According to rev-vdW-DF2, the Cl adatom on Ti(0001) (most favorable site, 1.9 Cl atoms nm⁻²) (remark: magnetic, but relaxed without spin) has a h_Cl above the clean-surface top atomic plane of 1.81 Å, a Cl–Ti NN distance of 2.50 Å and an atoms-in-molecules (AIM) charge of chlorine of -0.75 e.